We ran PW91 on the (11-20) surface of hexagonal diamond Si (space group P63/mmc) (7.6 Å film, hydrogen-capped) and found that its electron affinity is 3.28 eV.
We ran GGA-PBE on the (010) surface of SnGeSb2Te5 (space group Cm) (12.2 Å film) and found that its electron affinity is 3.96 eV.
When a nanosheet of ordered Mo₀.₇₅W₀.₂₅Te₂ is calculated with LDA, the electron affinity is 3.89 eV.
When the (10-11) surface of Li2SnN2 (space group P-3m1) (7.6 Å film) is calculated with GGA-PBEsol, the electron affinity is 2.73 eV.
When a nanosheet of NbMoReS₆ (space group Cm, No. 8) (3L) is calculated with r²SCAN+D3(BJ) (remark: doubtful), the electron affinity is 4.66 eV.
Experiment gives SnSe2 (P-3m1) an electron affinity of 5.18 eV (n-type). We ran HSE06@PBE on a nanosheet of 1T-tin(IV) selenide (2L) and found that its electron affinity is 5.11 eV.
When the (11-20) surface of NaBiS2 (space group R-3m) (6.0 Å film) is calculated with PBE+D3, the electron affinity is 3.83 eV.
When a Li₄NCl(11-20) slab (space group R-3m, No. 166) (5.4 Å thick film) is calculated with LDA, the electron affinity is 1.86 eV.
When a nanosheet of PtSeTe is calculated with r²SCAN (remark: doubtful), the electron affinity is 4.72 eV.
When a nanosheet of chromium(III) oxychloride (space group Pmmn, No. 59) (2L) is calculated with rev-vdW-DF2, the electron affinity is 5.17 eV.
When a CuTlSe₂(110) slab (space group I-42d, No. 122) (6.2 Å thick film) is calculated with WC, the electron affinity is 4.82 eV.
We ran LDA on a sheet of BiSc3Se2Te4 (remark: doubtful) and found that its electron affinity is 5.29 eV.
We ran r²SCAN+D4 on a (110) film of InAs (about 9 Å thick, with Sb for the outermost As) and found that its electron affinity is 3.74 eV.
We ran GGA-PBEsol on a Cu₂InAlO₄(11-20) slab (space group P-3m1, No. 164) (4.6 Å thick film) and found that its electron affinity is 4.13 eV.
We ran LDA on an In₆PN₅(10-10) slab (space group P31m, No. 157) (10.9 Å thick film) and found that its electron affinity is 4.96 eV.
We ran LDA on a sheet of NiTiCl6 (space group R3) (1 layer) and found that its electron affinity is 5.95 eV.